[DD-r2SCAN] diamond cubic silicon, Zn(Si)-Zn(Si), net magnetization 2 μB (q = 0), 1 μB (q = -1) (remark: the spin is unsure; from an extrapolated curve; such barriers missed their lab check, and real ones can be far lower): classical activation energy for hole capture at charge -1, from the CC diagram = 0.36 eV
[HISS] α-quartz SiO2 in P3221, Hf on Si's site next to interstitial F, net spin 1 μB at charge 0 and 0 μB at charge -1, in a metastable form at charge -1 (remark: such barriers missed their lab check, and real ones can be far lower): classical barrier for electron capture at charge state 0 (configuration-coordinate diagram) = 1.87 eV, Marcus-theory energy barrier to hole capture, initial charge -1 = 0.05 eV
[HSE06] θ-Al2O3 in C2/m, vacancy of Al, on the Al site with 4 O neighbours at a mean 1.77 Å, net spin 2 μB at charge -1 and 1 μB at charge -2, in a metastable form at charge -1 (remark: from an extrapolated curve; such barriers missed their lab check, and real ones can be far lower): classical barrier for electron capture at charge state -1 (configuration-coordinate diagram) = 2.20 eV, classical activation energy for hole capture at charge -2, from the CC diagram = 0.08 eV